{"formula": "MoB3", "sg": "R-3m", "xc": "r2SCAN", "E_form [eV/atom]": -0.34}
{"formula": "Bi2WO6", "sg": "C2/m", "xc": "HSE06", "calculated minimum direct band gap [eV]": 3.33, "calculated E_gap with SO coupling [eV]": 3.07}